Simulation summary

We ran r²SCAN on HSE06 geometries on a Mn$_\text{B}$ center in BN in F$\bar{4}$3m (charge +1, spin 1/2, about D2d symmetry, nucleus: B with 4 N at 1.56 Å, 5.12 Å from the atom with the most spin, mean of 4 alike) (remark: in a test radical the isotropic part was over 25% off the all-electron value) and found that its isotropic hyperfine parameter a for ¹¹B is 0.61 MHz and its ¹¹B anisotropic hyperfine constant b (A∥ = a + 2b) is 0.19 MHz.